Computed values

| crystal | symmetry | case | method | remark | result |
|---|---|---|---|---|---|
| bare InP(110) | - | surface P atom (bonded to In, and to F and Cl of the adsorbate; 1.8 Å above the adsorbate-free surface's top heavy atom) beside reacted ClF3 (split into Cl (on In and P), 2 × F (on In) and F (on P)), coverage 0.68 per nm² | r2SCAN on r2SCAN+rVV10 geometries | other products may be lower | Bader charge of P (ground state) 1.01 e |
| gallium phosphide GaP | - | N–vacancy complex (N_P–V_Ga), charge -3, atom: P with 3 Ga at 2.31 to 2.32 Å, 2.1 Å from the defect | r2SCAN meta-GGA | - | Bader charge of P (ground state) -0.68 e; change in the Bader charge of P (from the perfect crystal) 0.12 e |
| clean Cu(111) | - | P atom (bonded to 3 N, and to Cu of the surface) of intact adsorbed P(NMe2)3, coverage 1.14 per nm² | r2SCAN on r2SCAN+rVV10 geometries | - | Bader charge of P (ground state) 2.24 e; Bader charge of P (with the core hole, counting its charge) 1.59 e; adsorbate's gain of Bader electrons with the core hole (which overstates the charge transfer) 0.70 |
| Ni2Si | Pnma | P trapped at a vacancy of Si, P next to 9 Ni | r2SCAN meta-GGA | - | Bader charge of P -0.30 e; Bader volume of P 12.2 Å³ |
| tungsten silicide WSi2 | I4/mmm, no. 139 | P bound to the W vacancy, P next to 7 Si and 1 W | r2SCAN meta-GGA | - | Bader charge of P -1.34 e; Bader volume of P 17.0 Å³ |
| Al | Fm-3m | P trapped at a vacancy, P next to 12 Al | r2SCAN meta-GGA | - | Bader charge of P -1.78 e; Bader volume of P 23.4 Å³ |
| zinc blende SiGe | F-43m, no. 216 | P–Sb complex (P_Ge–Sb_Si), an ordered alloy, charge 0, atom: P with 3 Si at 2.26 to 2.27 Å, part of the defect | r2SCAN meta-GGA | - | Bader charge of P (ground state) -1.49 e |
| rhodium silicide RhSi | Pnma, no. 62 | P diffusing interstitially, at rest P takes a site of Si and pushes that atom out, at the highest saddle for diffusion in three dimensions, P next to 4 Si and 6 Rh, host Si displaced off the lattice sites | r2SCAN meta-GGA | - | Bader charge of P -0.69 e; Bader volume of P 12.4 Å³ |